Computed values

hexagonal O3Y2 (0001) surface in P-3m1, No. 164, thickness t = 5.8 Å
functional: r²SCAN
electron affinity: 2.08 eV
measured: O3Y2 (Ia-3): electron affinity 1.84 eV

Al6As5P in Cm
functional: PBEsol+D3
remark: doubtful: it includes the strain energy of another functional's geometry
ΔHf: -0.46 eV atom⁻¹